First-principles data

Formula; Space group; Case; Method; Remark; Result
(101̄0)-oriented Sr₂RuGa₃ surface; #194; 9.9 Å film; PET-OMAD-S (machine-learned potential); -; surface energy σ 0.60 J m-2
AlICl₆; #4; substitutional Br on the I site, 1 in 6; HSE06+D3(BJ); doubtful: it includes the strain energy of another functional's geometry; substitution energy E_sub 1.35 eV
Rh2PtIn; I4/mmm; Cd substituting for In, 1 in 8; r2SCAN+rVV10+SOC; -; DOS near E_F (about ±0.4 eV) 1.010 states/eV per atom
PtGe₂; #58; -; DFT (r2SCAN); -; E_f -0.32 eV atom⁻¹
W₃MoSe₃Te₅; #156; substitutional vanadium on the W site (next to 6 Se), 1 in 9; r2SCAN+rVV10; doubtful; "total spin magnetic moment of the cell 0.241 Bohr magnetons; largest atomic spin magnetic moment 0.410 Bohr magnetons"
(110)-oriented Ag₂CdSiS₂Se₂ surface; #42; 8.5 Å film; PBEsol+D3; -; ionization energy 5.52 eV
Li2NiCu9; P-3m1; -; GAM; -; "DOS near E_F (about ±0.4 eV) 0.372 states/eV per atom; ΔE_mix vs. Pm3̄m LiCu₃ and Pm3̄m NiCu₃ -5.918 meV per atom"
RhAl₃; #136; substitutional Ga on the Al site (2-fold site), 1 in 24; BEEF-vdW; -; DOS near E_F (about ±0.4 eV) 0.223 states/eV per atom
(100)-oriented Mg₃IrCu surface; #63; 8.9 Å film; DFT (PBEsol); -; work function φ 3.69 eV
SrCa₃Pt; #221; -; DFT (PBEsol); -; ν_H 0.264
MgRh2Zn3; P21/m; (010) surface, 8.1 Å film; DFT (PBEsol); -; surface energy σ 1.66 J m-2
Ag₂In; #187; -; EV93; doubtful; DOS near E_F (about ±0.4 eV) 0.253 states/eV per atom
V2MoFe; Fm-3m; (110) surface, 8.3 Å film; mTASK; -; theoretical band gap 0.00 eV
Sn6Te3SeS4; P1; -; DFT (PBEsol); -; average bond length from Se to its 5 closest atoms 2.962 Å
ZrPd2Si2; I4/mmm; neutral Si vacancy, 25-atom cell; hybrid DFT (HSE06); -; DOS near E_F (about ±0.4 eV) 0.411 states/eV per atom
Mg₂RhSi; #194; neutral Rh vacancy, 32-atom cell, from the pure elements; r2SCAN+D3(BJ)-ATM; doubtful; defect formation energy 3.86 eV
Y4InSe2S; I4/mmm; -; DFT (r2SCAN); -; "ρ_calc 5.520 g/cm3; average distance from each atom to its closest neighbor 2.874 Å; unit-cell parameter a 5.845 Å; lattice parameter c 11.63 Å; average bond length from Se to its 6 closest atoms 2.919 Å; average bond length from S to its 6 closest atoms 2.886 Å"
Cs₂LiIrBr₆; #164; -; HISS; doubtful; direction-averaged hole mass m_h (harmonic mean) 2.277 m_0
(001)-oriented ScNi₄As₂ surface; #136; 3.7 Å film; DFT (r2SCAN); -; "average distance from each atom to its closest neighbor 2.328 Å; separation of the film's two opposite outermost atomic planes 2.563 Å; shortest interatomic distance 2.284 Å"
LiCrBr₄; #10; 2D sheet, 1 layer; vdW-DF-C09; -; ionization energy 5.93 eV
(100)-oriented RhAgTe₄ surface; #10; 20.5 Å film; r2SCAN+SOC; -; DOS near E_F (about ±0.2 eV) 0.306 states/eV per atom
AlAsSe₃; #12; -; DD-RSH-CAM; -; "theoretical largest energy gap near the Fermi level 1.719 eV; theoretical HOMO-LUMO gap 1.719 eV"
Sc3C; R-3m; -; vdW-DF2; -; DOS near E_F (about ±0.4 eV) 1.214 states/eV per atom
Ba₅V₅O₁₄; #164; substitutional C on the O site (2-fold site), 1 in 14; r2SCAN+D3(BJ)-ATM; -; substitution energy E_sub 6.35 eV
Mn₃Ge₂; #166; -; DFT (r2SCAN); -; E_f -0.08 eV atom⁻¹
Pd4Ag5Sn3; P3m1; Li substituting for Ag (site 2 of 5), 1 in 20; DFT (r2SCAN); -; DOS near E_F (about ±0.4 eV) 0.349 states/eV per atom
Gd2O3; -; (11-20) film, about 7 Å thick, with La for the outermost Gd; MVS; -; largest atomic spin magnetic moment 6.751 Bohr magnetons
WMo3Se8; P-6m2; Sc substituting for W, 1 in 4; rVV10; doubtful; "total spin magnetic moment of the cell 0.164 Bohr magnetons; largest atomic spin magnetic moment 0.024 Bohr magnetons"
Hf3Co2Cu2Au; Ama2; -; r2SCAN+rVV10; doubtful: it includes the strain energy of another functional's geometry; E_f -0.28 eV atom⁻¹
PrMn₂Ge₂; #139; -; DFT (PBEsol); -; volume per atom 16.5 Å³ per atom
AgInSn2; P4/mmm; Pb substituting for Ag, 1 in 9; DFT (PBEsol); -; substitution energy E_sub 0.34 eV
(112̄0)-oriented CsAcS₂ surface; #160; 6.6 Å film; mBEEF; -; ionization energy 4.09 eV